Calculated properties

Lu$_{2}$FeAl$_{3}$ (space group R$\bar{3}$m, No. 166), (01$\bar{1}$5) face
functional: DFT-r2SCAN
surface energy: 1.67 J/m2

TmFeO$_{3}$ (space group Pnma, No. 62)
functional: DFT-HSE06
remark: 4f moments left out
largest atomic moment: 3.97 μB
magnetisation: 0.00 T
lead of parallel spins over the best other order: -186 meV per magnetic atom
measured: saturation magnetisation 0.014 T (orthorhombically distorted perovskite)

LiPd2Bi2 (space group Immm)
functional: DFT-r2SCAN
bulk modulus: 85 GPa

Rb$_{3}$Ta(O$_{2}$)$_{4}$ (space group I$\bar{4}$2m, No. 121)
functional: DFT-r2SCAN
share of the equilibrium shape on {001}: 6.9 %

alpha-V$_{2}$O$_{5}$ (space group Pmmn, No. 59)
functional: r2SCAN+U
capacity on filling it with Li: 142 mAh/g

NbF$_{4}$ (space group I4/mmm, No. 139)
functional: DFT-r2SCAN
volume: 13.6 Å³/atom

FeRh$_{5}$Al$_{4}$ (space group P4/mmm, No. 123)
functional: DFT-r2SCAN
bulk modulus: 216 GPa

La$_{16}$CuO$_{16}$Se$_{3}$S$_{8}$ (space group Cm, No. 8)
functional: DFT-r2SCAN
volume: 20.6 Å³/atom